Calculations on Si-site Bi in 3C-SiC (F-43m) (charge +1, no free-carrier scattering) with HSE06 (partly with r2SCAN force constants) + T-matrix and Boltzmann transport (remark: the same calculation in r2SCAN missed its lab check on dopants that give free carriers; the defect's scattering is probably a little low; from a small supercell, whose images affect the defect strongly) yield a lattice thermal conductivity at 300 K (1e17 defects/cm³) of 534 W/(m K), a lattice thermal conductivity at 300 K (1e18 defects/cm³) of 497 W/(m K), a lattice thermal conductivity at 300 K (1e19 defects/cm³) of 381 W/(m K) and a lattice thermal conductivity at 300 K (1e20 defects/cm³) of 174 W/(m K).